A neutral Bi vacancy (V(Bi)) in rhombohedral BiAlO₃ (space group No. 161) (pure-element reservoirs, 40-atom supercell) was studied in SevenNet-0+D3(BJ) (machine-learned potential), where its energy of formation equals 5.45 eV.

Within PET-OMAD-S (machine-learned potential), a neutral Si vacancy (site 3 of 3) in GeSi7 (space group I-42m) (32-atom cell, Ge-rich) is found to have an energy of formation of 3.25 eV.

Within GGA-PBEsol, a neutral O vacancy (V(O)) (next to 1 Al and 3 Ga) in Al2 Ga2 O8 Si1 (space group No. 12) (pure-element reservoirs, 39-atom supercell) is found to have an energy of formation of 5.80 eV.

A neutral O vacancy (V(O)) (site 2 of 2) in Li2 Nb1 O6 Ta1 (space group No. 146) (pure-element reservoirs, 40-atom supercell) was studied in GGA-PBE, where its energy of formation equals 6.13 eV.

Within GGA-PBEsol, a neutral Al vacancy (V(Al)) (site 1 of 4) in Al4 As3 Sb1 (space group No. 156) (pure-element reservoirs, 32-atom supercell) is found to have an energy of formation of 3.33 eV.

A neutral P-on-As antisite (P(As)) in Al2 As1 P1 (space group No. 8) (biaxially strained by -3.6% in the (112̄0) plane ({110} in cubic notation), cell of 36 atoms, elemental reference states) was studied in MACE-MPA-0 (machine-learned potential), where its energy of formation equals -0.49 eV.

A neutral Ge vacancy in Pt4GeSi3 (space group Pmn21) (32-atom cell, from the pure elements) was studied in GGA-PBEsol, where its energy of formation equals 0.68 eV.

A neutral Ga vacancy (V(Ga)) (site 2 of 2) in defect chalcopyrite CdGa₂Te₄ (pure-element reservoirs, 35-atom supercell) was studied in GGA-PBEsol (remark: doubtful: it includes the strain energy of another functional's geometry), where its energy of formation equals 2.55 eV.